Calculated properties

Nb2Sr3O8 (R-3m, no. 166)
functional: MS2
ΔE_f: -2.95 eV atom⁻¹